rev-vdW-DF2 run on 3-layer stack of α-In2Se3-type Ga2Se3 (fourfold side down) in AbBcA BcCaB CaAbC stacking, anion positions in capital letters, lowest atomic plane first (remark: not checked against measurements; rough, as the gap is nearly or fully closed; sensitive to the choice of valence shells) finished: interlayer binding energy (per interface) = 17.89 meV/Å²
r2SCAN with HSE06 band edges run on zinc-blende GeSi, Re at the Si position (Re_Si) (remark: unreliable, as a larger cell changes the relaxation energy greatly) finished: relaxation energy (electron capture at charge 0) = 0.14 eV